According to r2SCAN+rVV10, the reaction Br* + H* → HBr (ligand's removal by adsorbed hydrogen; following HBr → Br* + H*) on bare Co(0001) (0.84 nm² cell) has a zero-point correction to the activation barrier of -0.05 eV and a zero-point vibrational energy (ZPVE) correction to the reaction energy for forming the separated products of -0.04 eV.

According to rev-vdW-DF2 on r2SCAN+rVV10 geometries, the reaction La-O + H2 → La-H + H-O of one molecule with one La-O bond in amorphous LaAlO3 network (one reaction site selected for a low transition state, bond length 2.4 Å, 7 O on the attacked La, 1 Al and 2 La on the leaving O, angles to that bond at O of 102° and 125°) (remark: barely checked against measurements; a learned potential made the glass; probably about 0.2 eV too low, to judge by coupled cluster on molecules; the search is unsure in glasses with a metal) has an energy of the transition state with respect to the separated reactants (free molecule and glass) of 0.47 eV and an E_act with respect to the molecule's most favorable state next to the bond of 0.10 eV.

According to optB86b-vdW on r2SCAN geometries, vacancy-mediated migration of Zr in V2N (P-31m) (substituting for V, as a complex with a vacant V site) (remark: not checked against measurements; activation energies built on it missed their lab check) has a diffusion barrier along [001] of 2.58 eV, an upper bound on the migration barrier for three-dimensional diffusion of 2.63 eV and a highest saddle-point energy for solute jumps, relative to the most stable solute–vacancy pair of 1.76 eV.

According to HSE, a complex of a Hf atom occupying a La lattice site and a Hf atom occupying a La lattice site in hexagonal La2O3 (P-3m1) (lowest-energy configuration for each charge state) (remark: depends on the cell's size; not checked against measurements) has a lowest principal value of the force dipole tensor at defect charge q = +2, Fermi level at the top of the valence band (positive when it dilates the crystal) of -12.7 eV, an intermediate principal double-force moment of the defect (elastic dipole, positive = expansive), charge +2, Fermi level at the top of the valence band of -11.1 eV and a highest principal component of the elastic dipole tensor, P_max (charge state +2, Fermi level at the valence band maximum, positive for expansion of the host) of 2.8 eV.

According to PBEsol on HSE06 geometries, a complex of a Ta atom occupying a Hf lattice site and the H interstitial in monoclinic HfO2 (P21/c) (charge -1, spin 1/2, about C1 symmetry, nucleus: Hf with 7 O at 2.07 to 2.25 Å, 3.49 Å from the atom with the most spin) (remark: hardly checked against measurements for such a metal; the isotropic part lacks core polarization) has a Hf-177 isotropic HFCC of 11.4 MHz and a dipolar ¹⁷⁷Hf hyperfine coupling constant T (A∥ = a_iso + 2T) of 0.47 MHz.

At the PBEsol on rescaled r2SCAN geometries level, cleavage on the (10-10) plane of SiO2 (P3121) (low quartz, separated between planes spaced 0.61 Å, outermost atoms Si on one surface and O on the other) (remark: not checked against measurements) shows a rigid-block cohesive strength estimated at the separation of maximum traction in r2SCAN of 53.3 GPa.

According to ωB97M-V/SMD//B3LYP-D4 with no outer waters, the aqueous conversion of [Hf(C6H4O2)2(H2O)3] (distorted pentagonal bipyramidal, singlet, ligand bound by 4 phenolic O) to [Hf(C6H4O2)(C6H5O2)(OH)(H2O)2] (pentagonal bipyramidal, singlet, ligand bound by 3 phenolic O and 1 phenolic OH, protonated at coordinated phenolic O) (balanced by liquid water; ligand, in any protonation state: catecholate) (remark: not checked against measurements) has a change in standard Gibbs free energy at 25 °C of 2.8 kJ/mol.

According to r2SCAN with half a core hole, an O atom (neighbours Ga at 1.81 Å (which has 4 O), Zn at 1.95 Å (4 O), Zn at 1.95 Å (4 O)) in non-crystalline In–Ga–Zn oxide with [In]:[Ga]:[Zn] = 1:1:4 (sample 5, generated by quenching, no defect introduced, smeared by 1 eV, energy axis anchored to the peak position measured for ZnO) (remark: not checked against measurements; a learned potential made the glass) has an oxygen K-edge photoabsorption cross section at peak 1 of 2 of 1.32 Mb and an O K-edge absorption cross section at the 2nd of 2 peaks of 0.64 Mb.

At the RPBE on rescaled r2SCAN geometries level, a free-standing 0.66 nm thick (112) film of NbP (I41md) (6 atomic layers, unlike faces with the top one Nb-terminated, with 3.4 O atoms/nm² adsorbed in an ordered layer on the top face) (remark: not checked against measurements) shows a surface binding energy per adsorbed O atom with respect to ½ O2 (negative if favourable, not ZPE-corrected) of -3.82 eV.

At the ωB97M-V/C-PCM//B3LYP-D4 level, the aqueous cleavage of the Si-O bond of Si(OSiH3)(OH)2-OSiH3 (a cluster model of SiO2) by F⁻ (no further explicit waters, etchant at 1 mol/L, associative path) (remark: this method missed its lab check; the change with temperature is unreliable; with so few waters the barrier may be far off) shows a base-10 logarithm of the per-bond Eyring rate in s⁻¹ at 80 °C and an etchant concentration of 1 mol L⁻¹ of 7.0.

According to RPBE + harmonic transition-state theory on rescaled rev-vdW-DF2 geometries and vibrations, outward hopping of atomic F at the Mo(111) facet (weakest-bound F_ads of 3 per cell (5.8 atoms nm⁻²), starting 2.15–4.3 Å below the surface and ending in the first 2.15 Å below it, both at minimum-energy sites, coadsorbates staying on the surface) (remark: not checked against measurements) has a log10 of the rate coefficient in 1/s at 200 °C of 9.9, a log10 of the rate coefficient in 1/s at 300 °C of 10.4 and a log10 of the rate coefficient in 1/s at 400 °C of 10.8.

According to r2SCAN with semicore states, an O atom (bonded to 2 In and 2 Zn at 1.97 to 2.34 Å) in amorphous In-Zn-O with In:Zn = 5:1 (pristine structure from quench run 4) (remark: such values missed their lab check; a learned potential made the glass) has a ¹⁷O quadrupolar coupling constant C_Q of 2.33 MHz.

At the r2SCAN with semicore states level, a Zn atom (bonded to 4 O at 1.89 to 2.24 Å) in amorphous In-Zn-O with In:Zn = 1:5 (pristine structure from quench run 4) (remark: such values missed their lab check; a learned potential made the glass) shows a ⁶⁷Zn C_Q of 32.0 MHz.

At the GGA-PBEsol level, polar orthorhombic (Pca21) ZrO2 with Ge on 3.12% of the cation sites and Sn on 3.12% of the cation sites (stress-free, one quasi-random Zr30GeSnO64 cell, single domain, axis 1 the long one and 3 along the polarization as counted from fluorite) (remark: not checked against measurements) shows a stiffness tensor element c11 of 314 GPa, a stiffness tensor element c22 of 362 GPa, a stiffness tensor element c33 of 360 GPa, a stiffness tensor element c23 of 122 GPa, a stiffness tensor element c13 of 94 GPa and a stiffness tensor element c12 of 122 GPa.

At the r2SCAN+rVV10 level, the reaction Zr(NH2)* + 3 F* → ZrF3(NH2)(g) at the added Zr atom (originally bonded to 6 F) on β-ZrF4(100) with one additional formula unit of ZrF4 (simulation cell with a 1.54 nm² cross-section parallel to the surface) (remark: not checked against measurements) shows a desorption energy (E_des) of the etch product of 2.54 eV.

According to r2SCAN+rVV10, an isolated slab with 6 metal-atom layers built from bulk ferroelectric Pca21 HfO2 in the (100) orientation (c is the polar axis, 1×2 cell, bare, 2 Nd substituting Hf plus 1 missing O per 51 Å² cell, in the film's middle layers) (remark: not checked against measurements; the doped film is only metastable) has an average ECN of Nd of 5.95, an average length of the bonds formed by neodymium of 2.340 angstrom, a mean QTAIM charge of Nd of 2.12 e, a minimum Nd–Nd separation of 3.50 angstrom, a nearest oxygen vacancy–neodymium distance of 2.06 angstrom and a change in bond vectors far from the dopant atoms (mean) of 0.14 angstrom.

According to r²SCAN, interstitial H at the threading screw (c-type) dislocation in ZnO (P63mc) (Burgers vector [0001], line along [0001], lowest core structure found, one defect per 10.4 Å of line) (remark: this method missed its lab check in Si) has a segregation energy to the dislocation for charge state +1, sign chosen so that positive means attraction of 1.58 eV.

At the r2SCAN+rVV10//rev-vdW-DF2 level, CoCl2 adsorbed on Si-terminated CoSi2(111) precovered with 9.0 Cl per nm² (1.12 nm² of surface per periodic cell) (remark: the same calculation in rev-vdW-DF2 missed its lab check on clean surfaces; the surface itself rearranges; the layer rearranges into a higher form than its reference, and a lower one may exist; an adsorbed state may be short-lived; may include a further rebuilding of the surface) shows an energy of adsorption (negative = exothermic) of 0.11 eV and a change in adsorption energy relative to the clean surface (positive = weaker binding) of 3.09 eV.

At the r2SCAN+rVV10 level, initially bare Ru(10-10), after adsorbing 13.1 S per nm² (0.92 nm² cell) (remark: a rebuilt layer, which a real surface needn't reach; from a provisional projection; r2SCAN+rVV10's magnetism here may be an artefact) shows a mean ICOHP before the modification step for the back bonds to ruthenium that remain intact, at a lifted surface ruthenium atom bonded to 4 of the added sulfur atoms of -1.61 eV and a ⟨ICOHP⟩ of intact backbonds to Ru after modification (lifted surface Ru bound to 4 added S) of -1.04 eV.

According to rev-vdW-DF2, the reaction TiCl4* → TiCl3* + Cl* on Al-terminated Al3Ti(110) precovered with 3.6 CH3CH(CH2)CH3 per nm² (1.4 nm² cell) (remark: the layer rearranges into a higher form than its reference, and a lower one may exist; getting through the layer probably has a higher barrier) has a Ti-Cl bond length in the transition state (breaking bond) of 3.16 angstrom, a TS imaginary mode frequency with a frozen slab (absolute value) of 45 cm⁻¹, a total net Bader charge of the adsorbed species in the TS geometry of -1.47 e and an E_ZPE(TS) − E_ZPE(IS) of 0.00 eV.

According to HSE, S on N's site next to Zr on Al's site in wurtzite AlN (P63mc) (charge 0, spin 1, about C3v symmetry, nucleus: Al with 4 N at 1.83 to 1.91 Å, 3.2 Å from the atom with the most spin, mean of 6 alike) (remark: the sign means little, as η is near 1) has a ²⁷Al quadrupolar coupling constant of -3.84 MHz and an EFG asymmetry parameter η of 0.95.

At the harmonic transition-state theory on rev-vdW-DF2 level, the reaction Si2H6* → SiH3SiH2* + H* on Co/Si-terminated CoSi(100) precovered with 4.3 PF3 per nm² (1.17 nm² cell) (remark: this method missed its lab check on clean surfaces' barriers) shows a decadic logarithm of the forward rate coefficient in s⁻¹ at 200 °C of 11.6, a decadic logarithm of the forward rate coefficient in s⁻¹ at 300 °C of 11.8, a decadic logarithm of the forward rate coefficient in s⁻¹ at 400 °C of 11.9, a base-10 logarithm of the per-site reverse rate constant in s⁻¹ at 300 °C and unit coverages of 12.3 and a log10(reaction probability per collision from the gas) at 300 °C, site blocking by the layer ignored of 0.0.

At the HSE level, a complex of a Cl atom occupying a C lattice site and a Sc atom occupying a Si lattice site in 4H-SiC (4H polytype, charge -1, spin 1/2, on the hexagonal site of C and the quasi-cubic site of Si, about C1 symmetry, nucleus: Si with 4 C at 1.88 to 1.89 Å and 1 Si at 2.63 Å, 2.63 Å from the atom with the most spin) shows a spin density integrated over the atom's Voronoi cell of 0.059 electrons, a local s-channel spin population (PAW-sphere projection) of 0.005 electrons, a N_p↑ − N_p↓ in the atom's PAW sphere of 0.004 electrons and a d-projected spin magnetization within the atom's PAW sphere of 0.014 electrons.

According to RPBE//r2SCAN+rVV10, the etch reaction PbF2(s) + 2 HCOOH(g) → Pb(HCOO)2(g) + 2 HF(g) of bulk crystalline PbF2 (Fm-3m) (remark: only r2SCAN+rVV10 has a lab check's verdict) has an overall energy of reaction per atom etched of 1.28 eV.

At the r²SCAN level, near-interface oxygen vacancy in a-ZrO2/a-Al2O3 (0.9 Å into the amorphous Al2O3 from interface 1, total charge +2, reaction: H in the O vacancy + H on a nearby anion → the vacancy + H2) (remark: one path at one site in one model; the products have a lower arrangement; only H's modes are counted; not checked against measurements) shows a zero-point vibrational energy (ZPVE) correction to the forward barrier height, with H of -0.152 eV, a ZPE correction to E_a,fwd with D in place of H of -0.108 eV, a zero-point energy correction to the reverse barrier for hydrogen of -0.023 eV, a zero-point vibrational energy correction to the reverse activation barrier, deuterium isotope of -0.016 eV, a change in reaction energy due to zero-point energy, for hydrogen of -0.129 eV and a ZPE(final state) − ZPE(initial state), D isotope of -0.091 eV.

At the r2SCAN ΔSCF level, a complex of a N atom occupying an O lattice site and a Zr atom occupying a Ga lattice site in monoclinic Ga2O3 (charge 0, on the O site with 4 Ga at 1.87 to 2.07 Å and the Ga site with 6 O at 1.94 to 2.07 Å, atom: Ga with 5 O at 1.93 to 2.25 Å and 1 N at 1.95 Å, 2.0 Å from the defect) (remark: such values missed their lab check, which had only other elements) shows a gallium 2p core-electron binding energy minus its value at the same site in the defect-free lattice of -0.31 eV, a Ga 2p BE shift referenced to the mean over Ga sites in the pristine host of -0.36 eV, a Ga 2p initial-state CLS vs. the equivalent site in defect-free bulk of -0.17 eV and a core-hole screening component of the gallium 2p XPS chemical shift vs. the same crystallographic site in the defect-free crystal of -0.14 eV.

At the r2SCAN+rVV10 level, a shorted capacitor of wurtzite Al0.86Sc0.14N (0001) between WSi2(110) electrodes (8 cation planes thick, ordered alloy with zigzag chains of the rarer cation, tetragonal WSi2 strained to fit the film, abrupt single-domain model) (remark: the same calculation in HSE06 missed its lab check; the electrode is strained by up to 7.7%; an electrode reconstructed) shows a conduction-band offset from the electrode Fermi level (P away from the interface) of 1.64 eV, an n-type Schottky barrier with polarisation pointing towards the interface of 2.07 eV, a hole injection barrier at the electrode from which the polarization points away of 2.38 eV and a hole Schottky barrier height with polarization pointing toward the interface of 1.95 eV.

According to RPBE on r2SCAN geometries, vacancy-mediated migration of Cr in Al3Ni2 (P-3m1) (on the Al sublattice, in a pair with one Al vacancy) (remark: not checked against measurements; an upper bound; activation energies built on it missed their lab check) has an E_m in the (001) plane of 0.63 eV, an upper bound on the migration barrier for three-dimensional diffusion of 1.12 eV and a highest saddle-point energy for solute jumps, relative to the most stable solute–vacancy pair of 0.56 eV.

According to DD-PBE0 on HSE06 geometries, a complex of a Mn atom occupying a Ga lattice site and the N vacancy in hexagonal GaN (charge -1, spin 2, about C1 symmetry, nucleus: N with 4 Ga at 1.92 to 1.97 Å, 3.59 Å from the atom with the most spin, mean of 2 alike) (remark: may be spin-contaminated) has a ¹⁴N Fermi contact hyperfine constant of -5.12 MHz, an axial part b of the ¹⁴N hyperfine interaction (A∥ = a_iso + 2b) of -0.34 MHz, a ¹⁴N nuclear quadrupole coupling constant of -0.21 MHz and a spin density integrated over the atom's Voronoi cell of -0.038 electrons.

At the r²SCAN level, the H interstitial in zinc blende ZnS (charge -1, C2v symmetry, atom: the defect's H, with 2 Zn as neighbours) shows a largest wavenumber from the one-atom partial Hessian (rest of the lattice frozen) of 1276 cm⁻¹, an Einstein wavenumber along the intermediate principal axis (all other atoms fixed) of 1073 cm⁻¹ and a lowest vibrational wavenumber from the single-atom partial Hessian (all other atoms frozen) of 817 cm⁻¹.

According to RPBE on r2SCAN+rVV10 geometries, a zero-bias junction of FE Hf0.5Zr0.5O2(001) (Pca2_1) with Ta-terminated TaN(111) on both sides (8 cation monolayers, chemically ordered, rocksalt TaN epitaxially strained to the ferroelectric, atomically sharp interfaces, monodomain, P referenced to the Fm-3m fluorite phase) (remark: the same calculation in r2SCAN+rVV10 missed its lab check; an electrode reconstructed; includes any change in the interface's bonding) has a change in electron Schottky barrier height on polarization reversal (P away from minus toward the electrode) of -0.79 eV.

According to PBEsol on HSE06 geometries, a complex of a F atom occupying an O lattice site and an Y atom occupying a Zr lattice site in monoclinic ZrO2 (P21/c) (charge -1, spin 1/2, on the O site with 3 Zr at a mean 2.09 Å, about C1 symmetry, nucleus: Zr with 7 O at 2.06 to 2.25 Å, 3.4 Å from the atom with the most spin) has a spin density integrated over the atom's Voronoi cell of 0.044 electrons.